We ran DFT-PBEsol on N5Sc4Ta (space group Immm, No. 71) and found that its bulk resistivity at room temperature is 31 uOhm cm.

We ran DFT-r2SCAN on La3N6Ta2 (space group I4/mmm, No. 139) and found that its bulk resistivity at room temperature is 51 uOhm cm.

When MgNi3Si2 (space group Imm2, No. 44) is calculated with DFT-r2SCAN, the bulk resistivity at room temperature is 26 uOhm cm.

We ran DFT-r2SCAN on Li7In2 (space group P-3m1) and found that its bulk resistivity at room temperature is 22 uOhm cm.